{"formula": "Co1 Ir1 Si1 Ti1", "sg": "F-43m, no. 216", "case": "(1 1 0)-oriented surface, 4.2 Å film", "xc": "r2SCAN+SOC", "remark": "not the ground state", "electron work function [eV]": 4.28}
{"formula": "La2PtN2", "sg": "I4/mmm", "case": "(110) surface, 10.5 Å film", "xc": "r²SCAN", "VBM depth below vacuum [eV]": 2.78}